First-principles data

Nb2WAl (P4/mmm) was studied in r2SCAN, where its density of states within about 0.2 eV of the Fermi level equals 0.658 states/eV per atom, its mean Fermi velocity equals 3.376 10⁵ m/s, its shear modulus (Hill average) equals 80.34 GPa, its Young's modulus (Hill average) equals 211.4 GPa, its elastic constant C11 equals 270.2 GPa and its elastic constant C12 equals 164.0 GPa.

V6Cu3Ag (Amm2) (-1% biaxial strain in the (100) plane) was studied in vdW-DF2, where its density of states within about 0.2 eV of the Fermi level equals 0.798 states/eV per atom.

Sc5SiSeS3 (Cm) was studied in PBEsol, where its density of states within about 0.2 eV of the Fermi level equals 0.427 states/eV per atom.

YRu3AlAs (P-6m2) was studied in PBEsol (remark: doubtful), where its density of states within about 0.2 eV of the Fermi level equals 0.877 states/eV per atom.